Simulation summary

Formula & System & Theory & Remark & Internal electric field along the film normal (positive along the polarization) [MV/cm] \\
\hline
ferroelectric o-phase (Pca21) Hf$_{0.5}$Zr$_{0.5}$O$_2$ (001) layer between two grounded Mo (110) contacts & t = 8 cation layers, ordered alloy, bcc Mo strained to film, monodomain, abrupt interfaces, P = 0 for cubic fluorite, +1/2 F per outermost cation at top interface, P down (away from top) & r²SCAN+rVV10 & not checked against measurements & 1.3 \\